DFT (r2SCAN) run on Ta₂Hf₂GeSi (space group P4mm, No. 99) finished: calculated electronic band gap = 0.00 eV
DFT (r2SCAN) run on Mo₂GaC (space group C2/m, No. 12) finished: formation energy per atom = -0.06 eV/atom
sX-LDA run on Nb2CdCl6 (space group C2/m) finished: calculated electronic band gap = 0.00 eV
MACE-MPA-0 (machine-learned potential) run on KBaSrO6I (space group R3) finished: incompressibility = 43 GPa